First-principles data

compound & space group & system & theory & remark & E$_f$ [eV atom⁻¹] \\
\hline
BeAl2P2S & P-6m2 & - & rSCAN & doubtful: it includes the strain energy of another functional's geometry & -0.4 \\
monoclinic O5 Sn1 W1 & Pm & - & WC & doubtful: it includes the strain energy of another functional's geometry & -1.8 \\
orthorhombic Cr1 Ga4 Hf1 & Pmmm & - & PET-OMat-S (machine-learned potential) & - & 0.0 \\
monoclinic Ag3 Au2 In1 Sn2 & Pm & - & r2SCAN meta-GGA & - & 0.0 \\
Re2Se3S & - & two-dimensional structure & MACE-MPA-0 (machine-learned potential) & - & -0.3 \\
monoclinic Al4 Ga8 V9 & C2/m & - & GGA-PBE & - & -0.2 \\
trigonal ordered Ga$_{0.625}$Al$_{0.375}$N & P3m1 & - & DFT-LDA & doubtful: it includes the strain energy of another functional's geometry & -1.1 \\
monoclinic ordered Ga$_{0.5}$Al$_{0.5}$As & Cm & - & r²SCAN+D4 & doubtful: it includes the strain energy of another functional's geometry & -0.5 \\
Zn2AsBr & P2 & - & PET-MAD-S 1.6+D3(BJ) (machine-learned potential) & - & -0.5 \\
hexagonal ordered Sn$_{0.5}$Si$_{0.5}$C & P6$_3$mc & - & PET-OMat-S (machine-learned potential) & - & 0.4 \\
trigonal In4 N8 Sc3 Y1 & P3m1 & - & PET-OMat-S (machine-learned potential) & - & -0.8 \\
orthorhombic Cd1 Hg1 Se1 Te1 & Pmm2 & - & r2SCAN meta-GGA & - & -0.4 \\